Gd2Ir3Zn (R-3m), (10-11) surface; r²SCAN; surface energy 1.76 J/m2